Calculated properties

When Pr4O4S3 in Amm2 is calculated with HSE06 (remark: 4f moments left out), the net magnetization is 0.00 μB per atom.
We ran HSE06 on K2Zn2Be2Si3O11 in Imma and found that its calculated bandgap energy is 5.53 eV.
We ran PBEsol on the system In4As3P and found that its ΔE vs. binaries is 4.3 meV/atom.
When CdSbBO5 in C2/c is calculated with HSE06, the calculated smallest valence-to-conduction band separation at the same k-point is 3.93 eV.
We ran r²SCAN on Ni5Ga3Al2 in R-3m and found that its ΔH_f is -0.49 eV per atom.
We ran r²SCAN on PbLu3V4O16 (lead lutetium vanadium oxide) in I-42m and found that its ρ_calc is 6.31 g/cc, its energy relative to competing phases is 34 meV/atom and its cohesion energy is 6.24 eV per atom.
When Ti10Al3Ge3 (titanium aluminum germanide) in P-62m is calculated with r²SCAN, the ΔH_f is -0.53 eV per atom.
We ran PBE on BaReRuP2 (barium rhenium ruthenium phosphide) in I-4m2 and found that its volume is 20.4 A^3/atom.
When KBa2Pt in P3m1 is calculated with r2SCAN+rVV10, the ΔH_f is -0.47 eV per atom.
We ran r²SCAN on EuCo2GeSi in I4mm and found that its ΔH_f is -0.50 eV per atom.
We ran r²SCAN on BaYS2 (barium yttrium sulfide) in P6_3/mmc and found that its net magnetization is 0.00 μB per atom.
When the Pd overlayer on Ir(111) (−1.3% applied strain) is calculated with RPBE, the d-band center is -2.30 eV, the minimum energy change for swapping with a second-layer atom is 0.77 eV and the OH adsorption energy relative to the scaling line is 0.06 eV.